Simulation summary

compound & symmetry & case & functional & remark & result \\
\hline
vacuum-separated ZrO$_{2}$ (001) slab containing 2 cation planes and constructed from the non-centrosymmetric orthorhombic structure (space group Pca2_1) & - & polar axis c, with 1 × (OH⁻ added on the positive face and H⁺ added on the negative face) per 27 Å² cell & PBEsol on r2SCAN+rVV10 geometries & not checked against measurements; it may have no barrier to the lower form; sensitive to the arrangement of H; only metastable & E$_{vac}$(P+ face) − E$_{vac}$(P− face) 0.32 eV \\
amorphous SiO2 with 4.1 OH per nm² & - & reaction [C5H9O2]* + Ru(tmm)(CO)3 → [C5H9O2]Ru(tmm)(CO)2* + CO (Ru(tmm)(CO)3 = tricarbonyl(trimethylenemethane)ruthenium) at a full inhibitor layer of pivalic acid (bound by tBuCOOH + OH* → C5H9O2* + H2O; 2.8 per nm²), less one molecule per cell,, 1.45 nm² cell & rev-vdW-DF2//r2SCAN+rVV10 & not checked against measurements; an unconfirmed saddle; one patch of a glass that a learned potential made; the slab has a lower form & E$_{TS}$ − E(separated reactants) 1.16 eV; activation barrier from the adsorbed state 1.80 eV \\
NiAl & Pm-3m & Hf on Ni's site & r2SCAN + defect scattering theory & not checked against measurements & dilute-limit defect resistivity per at.% 17.5 μΩ cm per at.% \\
clean W(110) surface & - & reaction Mo(NtBu)2(NMe2)2 → Mo(NtBu)2(NMe2)* + NMe2* (Mo(NtBu)2(NMe2)2 = bis(tert-butylimido)bis(dimethylamido)molybdenum) at a full inhibitor layer of (dimethylamino)trimethylsilane (bound by SiMe3(NMe2) → SiC5H14N* + ½ H2; 2.0 per nm²), less one molecule per cell,, 1.48 nm² cell, gas at 10 Pa & transition-state theory on r2SCAN+rVV10 & not checked against measurements; an unconfirmed saddle; the inhibitors move aside, over an unknown barrier; with estimated vibrations & Arrhenius activation energy referenced to the adsorbed state at 250 °C 0.29 eV; log10 of the first-order pre-exponential factor for reaction of the adsorbed species in s⁻¹ at 250 °C 13.1; log10 of the rate constant from the adsorbed state in s⁻¹ at 250 °C 10.3; log10 of the back-reaction rate constant in s⁻¹ at 250 °C 8.0; lg(r$_{f}$ / s⁻¹) per site, reverse reaction excluded, T = 250 °C 4.1 \\
gaseous Hf(NHMe)(OMe)3 & - & name: trimethoxo(methylamido)hafnium & ωB97M-V without VV10//ωB97X-D3(BJ) & not checked against measurements & static isotropic electronic polarizability α$_{iso}$ 17.3 Å^3 \\
bare amorphous InGaZnO4 & - & C atom (in C2H6Ga; bonded to 3 H and Ga; C-Ga 1.96 Å) of reacted GaMe3 (split into C2H6Ga (on O) and CH3 (on Ga)), coverage 0.86 per nm² & r2SCAN ΔSCF on r2SCAN+rVV10 geometries & not checked against measurements; one small patch, and a learned potential made the glass; other products may be lower & C 1s core-electron binding energy shift (ΔCEBE) from C attached to 3 H and one Ga in gaseous Me3Ga -0.07 eV; initial-state part of the C 1s shift (relative to C bonded to 3 H and Ga in gaseous GaMe3) 1.06 eV; final-state (screening) part of the C 1s shift (relative to C bonded to 3 H and Ga in gaseous GaMe3) -1.13 eV \\
gas-phase dissociative electron attachment e⁻ + NsBu2 → CH3CHNCH(CH3)CH2CH3 + C2H5⁻ & - & parent molecule: di-sec-butylaminyl radical & ωB97M-V//ωB97X-D3(BJ) & not checked against measurements & 0 K thermochemical threshold energy 1.01 eV \\
clean Rh(111) surface & - & F atom (bonded to 3 Rh of the surface; one of 2 alike) of reacted NF3 (split into N (on Rh) and 3 × F (on Rh)), coverage 1.01 per nm² & RPBE ΔSCF on r2SCAN+rVV10 geometries & not checked against measurements; other products may be lower & F 1s XPS chemical shift referenced to F bonded to N in the free NF$_{3}$ molecule after addition of the adsorbate-free surface's work function -6.95 eV \\
W on Hf's site in a stack of orthorhombic Hf0.5Zr0.5O2 between W(001) electrodes & - & 1.7 Å from the electrode's outer plane at interface 1, at a site bonded to 6 O, 7.5×10¹³ per cm² & LAK & one site in one model; the defect moves or rebonds away from this site; includes another atom's leaving its site & defect-induced gain in Bader electrons of the electrode -1.59; net Bader charge of the W atom 0.08 e \\
Si(111), with one H on each top Si atom & - & etch step (*Si)SiH(OH)2 + HCl(g) → *SiH + SiHCl(OH)2(g) (HCl breaking the last Si-Si back bond), 1.15 nm² cell & HSE06-D3(BJ)//r2SCAN+rVV10 & its k-points omit Γ, so the gap may be too wide & computed initial thin-slab band gap including surface states 1.85 eV; slab HOMO energy vs. vacuum before the reaction step -5.15 eV; vacuum-referenced lowest unoccupied eigenvalue of the slab prior to the step -3.29 eV; computed thin-slab energy gap at the reaction saddle point, taking surface states into account 1.86 eV; computed post-step slab gap (thin slab, incl. surface states, free of gaseous products) 1.85 eV; highest occupied orbital energy ε$_{HOMO}$ of the slab relative to E$_{vac}$ (post-step, any volatile product removed) -5.28 eV \\
the gas-phase ion-pair formation e⁻ + Ir(C5Me5)(CO)2 → Ir(C5Me5)(CO)⁻ + CO⁺ + e⁻ & - & - & B2GP-PLYP-D3(BJ)//ωB97X-D3(BJ) & not checked against measurements & 0 K thermochemical threshold energy 15.66 eV \\
Cu–Ge pair (neutral atoms, isolated) & - & lowest electronic state found, relative to the separate atoms & scalar-relativistic LDA & not checked against measurements & E$_{int}$ at R = 2 Å -2.888 eV \\
reaction of the SiO$_{2}$ model cluster Si(OSiH$_{3}$)$_{2}$F-OSiH$_{3}$ with two molecules of HF in water that breaks the Si–O bond & - & 3 further explicit waters, etchant at 1 mol/L, its parts already together, associative path & ωB97M-V/SMD//B3LYP-D4 & this method missed its lab check & ΔG of the product complex vs. separated reactants (25 °C) 21.2 kJ mol⁻¹ \\
gallium arsenide (GaAs) & - & iridium at an interstitial site ($\mathrm{Ir_{i}}$), net spin 1 μB at charge 0 and 0 μB at charge -1 & DD-r2SCAN & other motions may carry the capture; the carrier changes its orbital on the way; such barriers missed their lab check, and real ones can be far lower & E$_{b}$ (Marcus), hole capture, q = -1 0.68 eV \\
CH$_{2}$C(CH)CH$_{2}$(a) → CH$_{2}$C(C)CH$_{2}$(a) + H(a) on the Ru(0001) facet & - & - & harmonic transition-state theory on rev-vdW-DF2 & this method missed its lab check on barriers & log10(k$_{f}$/s⁻¹) at 200 °C 11.1; log10(k$_{f}$/s⁻¹) at 300 °C 11.5; log10(k$_{f}$/s⁻¹) at 400 °C 11.8; base-10 logarithm of the per-site reverse rate constant in s⁻¹ at 300 °C and unit coverages 8.0 \\
wurtzite Al0.67Sc0.33N with B on 16.7% of the cation sites & - & (0001) film at +3% biaxial strain, one quasi-random Al24Sc16B8N48 cell & r2SCAN & the same calculation in r2SCAN+rVV10 missed its lab check & high-frequency dielectric constant perpendicular to the c axis 5.27; ion-clamped dielectric constant parallel to c 5.46 \\
Si–Ge bond cleavage in SiF$_{3}$-GeH$_{3}$ (a cluster model of SiGe) by F⁻ in aqueous solution & - & 3 further explicit waters, etchant at 1 mol/L, associative path & ωB97M-V/SMD//B3LYP-D4 & this method missed its lab check; ωB97M-V's barriers for Ge and SiGe are far above those from measured etch rates & activation free energy at 25 °C (largest rise from the reactants or any earlier minimum) 51.3 kJ mol⁻¹; lg(k/s⁻¹) per bond from Eyring theory at 25 °C and c(etchant) = 1 mol/L 3.8 \\
SiCl/CoSi(100) with mixed Co/Si termination & - & - & rev-vdW-DF2 & this method missed its lab check & formation energy E$_{f}$ with respect to gaseous SiH$_{4}$, HCl and H$_{2}$ -1.51 eV \\
In-Ga-Zn oxide (amorphous, 1:2:1 metal atomic ratio) & - & In atom (with a share of the trapped electrons; neighbours O at 2.09, 2.15, 2.32 and 2.36 Å; nearest metal Ga at 2.67 Å; 1.62 Å from the defect) at an O vacancy (charge 0; the missing O was bonded to 1 In, 2 Ga and 1 Zn; nearest metals Ga at 1.6 Å, In at 1.6 Å, Zn at 1.9 Å, Ga at 3.2 Å and Ga at 3.2 Å) & r2SCAN & not checked against measurements; a learned potential made the glass; includes a lasting rearrangement of the glass; with the core hole its sign may differ & In 1s XPS binding energy shift (initial-state approximation) referenced to the mean of all In sites in the defect-free film 0.20 eV; ΔE$_{B}$(In 1s, initial state) with respect to the same site in the defect-free cell -0.09 eV \\
gallium nitride (GaN) & - & interstitial gallium ($\mathrm{Ga_{i}}$), net spin 0 μB at charge +3 and 1 μB at charge +2 & r2SCAN & from an extrapolated curve; such values missed their lab check & reorganization energy in charge state +2, from the optimized geometry of charge state +3 0.72 eV; Huang-Rhys parameter for charge state +2, from the relaxed geometry of charge state +3 23 \\
9R Li & R-3m & r2SCAN structure & LAK + Boltzmann transport with a constant mean free path & not checked against measurements & three-axis average of the transverse orbital MR at a field-mean free path product of 100 T nm 0.93 %; three-axis average of the transverse orbital MR at a field-mean free path product of 1000 T nm 15 %; orbital contribution to the longitudinal magnetoresistance at Bλ = 100 T nm, averaged over x, y and z 0.065 %; orbital contribution to the longitudinal magnetoresistance at Bλ = 1000 T nm, averaged over x, y and z 1.6 % \\
fluorinated w-ZnO(0001) (5.6 bridging F nm⁻²) after O → 2 F substitution at 5.5 O sites nm⁻² & - & removal of one surface atom as ZnF2(g), 1.08 nm² cell & HSE06//r2SCAN+rVV10 & not checked against measurements; an upper bound; the polar slab has an unscreened field & lowest removal energy found among the sites, with any ligands supplied by the surface 3.10 eV \\
t-phase HfO$_{2}$ (P42/nmc) with 12.5% Lu (cation-site basis) and 3.12% compensating O vacancies (O-site basis) & - & stress-free, one quasi-random Hf28Lu4O62 cell & r2SCAN+rVV10 & this method missed its lab check & energy relative to the polar o-phase (Pca2_1) 3.5 meV per formula unit \\
isolated aluminum atom on a free-standing hexagonal BN monolayer with a divacancy & - & - & HSE06+rVV10 on r2SCAN+rVV10 geometries & the same calculation in r2SCAN+rVV10 missed its lab check & E$_{ads}$ at the most favorable site, referenced to the isolated atom, positive for binding 8.43 eV; ΔE at the most stable site, relative to an adatom on the defect-free sheet -8.11 eV \\
clean Mo(110) surface & - & reaction AcOH → C2H3O* + O* + H* (in which further bonds part too; AcOH = acetic acid), 1.12 nm² cell, gas at 10 Pa & transition-state theory on r2SCAN+rVV10 & this method missed its lab check on sticking probabilities; other bonds change too & log10 of the back-reaction rate constant in s⁻¹ at 250 °C -16.7 \\
4H-silicon carbide & - & platinum at an interstitial site ($\mathrm{Pt_{i}}$), net spin 1 μB at charge +1 and 0 μB at charge 0 & r2SCAN & - & total mass-weighted distortion ΔQ (+1/0) 1.74 amu^½ Å; maximum atomic displacement between charge states +1 and 0 0.14 Å \\
decomposition of surface-bound SiI$_{2}$OCH$_{3}$ to surface-bound CH$_{3}$O and SiI$_{2}$ on silicon-terminated NbSi$_{2}$(10$\bar{1}$2) & - & - & harmonic transition-state theory on optB88-vdW//rev-vdW-DF2 & the same calculation in rev-vdW-DF2 missed its lab check on barriers; the surface itself rearranges & base-10 logarithm of the per-site reverse rate constant in s⁻¹ at 300 °C and unit coverages 9.3 \\
ring species cyclo[C(CH$_{3}$)CH$_{2}$CH$_{2}$CHCH] adsorbed on Si-terminated PtSi(011), axes ordered b < a < c & - & - & rev-vdW-DF2 & - & minimum adsorbate–surface C–Si distance 1.92 Å; minimum adsorbate–surface C–Pt distance 2.29 Å; longest intra-adsorbate C-C bond length 1.55 Å \\
the transition state of the gas-phase abstraction TaF5 + H → TaF4 + HF & - & doublet path & ωB97X-D3(BJ) & - & magnitude of ν$_{imag}$ 818 1/cm; Ta–H bond length (additional bond between the reactants) 1.95 Å; Mayer bond order of the additional Ta–H bond between the two reactants 0.53; net Hirshfeld charge on the first reactant moiety -0.09 e; net spin population (α − β) on the first reactant moiety 0.73 \\
the Σ73 (661)[1-10] symmetric tilt grain boundary in fcc Cu & - & - & LAK + Landauer transport & the same calculation in r2SCAN missed its lab check; may include another fault beside the boundary & specific resistance 0.165 fΩ m²; mean electron reflection probability 16.1 %; Landauer conductance per unit area 0.9776 ×10¹⁵ S/m² \\
gas-phase reaction SiCl2(PMe3) → SiCl2 + PMe3 & - & - & a collision-limit estimate on ωB97M-V//PBE0-D3(BJ) & not checked against measurements & log10(k∞,max/s⁻¹) at 200 °C 7.0; log10(k∞,max/s⁻¹) at 300 °C 8.9; log10(k∞,max/s⁻¹) at 400 °C 10.3 \\
cobalt (Co) & P6$_{3}$/mmc & bound vacancy–oxygen pair, ferromagnetic, O next to 5 Co & PBEsol on rescaled RPBE geometries & not checked against measurements & ZPE-uncorrected E$_{bind}$(O_i–vacancy) with attraction taken as positive 1.19 eV; vacancy trapping energy of interstitial oxygen (ZPE from RPBE, positive if trapping is favorable) 1.20 eV \\